single In adatom at a close-packed step on the Nb(110) surface by transition-state theory on PBEsol (remark: the same calculation in r2SCAN+rVV10 missed its lab check on barriers; the prefactor is assumed, and may be tenfold off) -> rate per path of descending the step by exchange (25 °C) 13 s⁻¹, rate per path of descending the step by exchange (100 °C) 2000 s⁻¹, rate per path of descending the step by exchange (250 °C) 650000 s⁻¹, rate per path of descending the step by exchange (400 °C) 1.6e+07 s⁻¹
single Fe adatom at a close-packed step of fcc Co(100) by transition-state theory on RPBE (remark: the same calculation in r2SCAN+rVV10 missed its lab check on barriers; the prefactor is assumed, and may be tenfold off) -> rate per path of descending the step by exchange (25 °C) 1.1 s⁻¹, rate per path of descending the step by exchange (100 °C) 350 s⁻¹, rate per path of descending the step by exchange (250 °C) 250000 s⁻¹, rate per path of descending the step by exchange (400 °C) 9.5e+06 s⁻¹